Calculated properties

Q: What does GW (G₀W₀@HSE06) give for TiSi2C3 [#8]?
A: The computed maximum gap around the Fermi energy is 2.610 eV and the computed ε(lowest unoccupied) − ε(highest occupied) is 2.610 eV.

Q: What does DFT-r2SCAN give for a neutral vacant Sc site (next to 7 Al, 1 In and 6 Sc) in Al5InSc6 [#71] (supercell size: 24 atoms)?
A: The density of electronic states g(E) within roughly 0.4 eV on either side of the Fermi level is 0.574 states/eV per atom.

Task: estimate the DFT-HSE06 result for the (11-20) surface of SrNiTeO6 [P312] (5.0 Å film).
Answer: ionization potential 8.22 eV

Q: What does DFT-PBEsol give for a Cd dopant on a Li site (8-fold site) in Li9NS3 [#221] (sublattice concentration 1/36)?
A: The net spin magnetisation per cell is 1 Bohr magnetons and the largest on-site spin moment is 0.100 Bohr magnetons.

Q: What does DFT-r2SCAN give for the (010) facet of NiFeTi4 [#65] (14.3 Å thick layer) (remark: doubtful)?
A: The mean nearest-neighbour distance is 2.558 Å, the height difference between the highest and lowest nuclei in the film is 12.69 Å and the minimum interatomic distance is 2.512 Å.

Task: estimate the DFT-HSE06 result for the (10-10) facet of PdScP [#189] (11.3 Å thick layer).
Answer: work function Φ 2.71 eV

Task: estimate the DFT-HSE06 result for neutral antisite Ge on the Sn sublattice (site 3 of 3) in Sn3GeO8 [#8] (supercell size: 36 atoms).
Answer: average nearest-neighbor outward relaxation at the defect site -0.123 Å and maximum displacement of a host atom from its unrelaxed position 0.148 Å

Task: estimate the v2-sregTM result for Pt4Mo [#139].
Answer: density of electronic states g(E) within roughly 0.2 eV on either side of the Fermi level 0.982 states/eV per atom

Task: estimate the DFT-HSE06 result for a thin film exposing the (110) face of Ag7Pt3 (t_film ≈ 9 Å, surface ∥ parent {111}_cubic, outermost Ag → Cu).
Answer: work function Φ 4.80 eV

Q: What does PBEsol+U+D3(BJ) give for NpCs2Br6 [#225]?
A: The largest on-site spin moment is 3.230 Bohr magnetons.

Task: estimate the OFR2 result for Sb substituting for Si (6-fold site) in Zr2Ni12Si7 [P-3] (1 in 14).
Answer: density of electronic states g(E) within roughly 0.4 eV on either side of the Fermi level 0.545 states/eV per atom

Q: What does HISS give for the (001) facet of monoclinic yttria (14.0 Å thick layer)?
A: The electron affinity χ is 1.20 eV.
In the lab, Y2O3 (Ia-3) shows an electron affinity of 1.84 eV.

Q: What does DFT-r2SCAN give for a Sc dopant on a Zr site in Cs2ZrO3 (caesium zirconate) [#63] (sublattice concentration 1/6)?
A: The substitution energy is 3.00 eV.

Q: What does SOGGA give for the (001) facet of Au3Pd2La2 [#12] (20.1 Å thick layer)?
A: The density of electronic states g(E) within roughly 0.2 eV on either side of the Fermi level is 0.472 states/eV per atom.

Task: estimate the vdW-DF-C09 result for Al2Ag5 [#166].
Answer: density of electronic states g(E) within roughly 0.2 eV on either side of the Fermi level 0.278 states/eV per atom

Task: estimate the r²SCAN+SOC result for AgAuHf [#123] (remark: doubtful: it includes the strain energy of another functional's geometry).
Answer: formation energy -0.33 eV per atom

Task: estimate the DFT-PBEsol result for Ti2PbO5 [#59] (remark: doubtful).
Answer: CBM effective mass 1.39 mₑ

Task: estimate the DD-r²SCANH result for Lu3Au3Sb4 [I-43d].
Answer: computed maximum gap around the Fermi energy 0.982 eV and computed ε(lowest unoccupied) − ε(highest occupied) 0.982 eV

Task: estimate the DFT-PBEsol result for LaPt4Pd [P-6m2].
Answer: density of electronic states g(E) within roughly 0.4 eV on either side of the Fermi level 0.660 states/eV per atom

Task: estimate the DFT-r2SCAN result for Pd4Ca4AsP3 [#42].
Answer: ρ_calc 5.151 g/cm^3, mean nearest-neighbour distance 2.612 Å, lattice constant a 8.220 Å, lattice parameter b 8.290 Å, unit-cell parameter c 14.27 Å and average bond length from As to its 3 closest atoms 2.459 Å

Q: What does RS-DDH give for a Ge dopant on a N site in CsNO2 (cesium nitrite) [#152] (Ge doping level: 16.7%)?
A: The computed maximum gap around the Fermi energy is 4.168 eV, the computed ε(lowest unoccupied) − ε(highest occupied) is 4.168 eV, the net spin magnetisation per cell is 1 Bohr magnetons and the largest on-site spin moment is 0.216 Bohr magnetons.

Task: estimate the DFT-HSE06 result for a Sb dopant on a Te site (next to 2 Cd and 2 Zn) in ZnCdTe2 [#5] (Sb doping level: 16.7%).
Answer: computed maximum gap around the Fermi energy 1.339 eV and computed ε(lowest unoccupied) − ε(highest occupied) 0.000 eV

Q: What does DFT-r2SCAN give for the (110) surface of TaAu4 [I4/mmm] (8.2 Å film)?
A: The mean nearest-neighbour distance is 2.830 Å, the height difference between the highest and lowest nuclei in the film is 6.363 Å and the minimum interatomic distance is 2.772 Å.

Q: What does r²SCAN+SOC give for Y3ScGe8 [C222] (remark: doubtful: it includes the strain energy of another functional's geometry)?
A: The ΔE_mix vs. I41/amd YGe2 and I41/amd ScGe2 is 12.50 meV per atom.

Task: estimate the DFT-HSE06 result for NiUSrBaO6 [#216].
Answer: average volume per atom 14.1 Å^3/atom

Task: estimate the MACE-MPA-0 (machine-learned potential) result for the (110) facet of InPdPtSc [#216] (9.2 Å thick layer).
Answer: specific surface energy 1.01 J m⁻²

Task: estimate the DFT-HSE06 result for As substituting for Si in hexagonal WSi2 [P6222] (5.56% As).
Answer: computed ε(lowest unoccupied) − ε(highest occupied) 0.000 eV and computed maximum gap around the Fermi energy 0.218 eV
Experimentally, WSi2 (hexagonal, P6222) has a band gap of 0.4 eV (film, from temperature dependence of resistivity, resistivity versus temperature).

Q: What does EV93 give for KNbO3 [Amm2] (remark: doubtful)?
A: The hole conductivity effective mass (directional harmonic mean) is 1.723 mₑ.

Task: estimate the DFT-HSE06 result for the (110) facet of inverse Heusler CoFe2Si (7.8 Å thick layer) (remark: doubtful).
Answer: density of electronic states g(E) within roughly 0.2 eV on either side of the Fermi level 0.170 states/eV per atom and electron spin polarization in an energy window around EF 78.54 %

Q: What does r²SCAN+SOC give for Pt2W [#71]?
A: The density of electronic states g(E) within roughly 0.2 eV on either side of the Fermi level is 0.533 states/eV per atom and the avg. Fermi velocity vF is 5.544 10⁵ m/s.

Q: What does DFT-HSE06 give for a thin film exposing the (101) face of AgSc4Mg (roughly 13 Å in thickness, outermost Sc sites occupied by Y)?
A: The computed band-gap energy is 0.00 eV.

Task: estimate the HSEsol result for a 2D sheet of Nb3Se2 (remark: doubtful).
Answer: density of electronic states g(E) within roughly 0.4 eV on either side of the Fermi level 0.321 states/eV per atom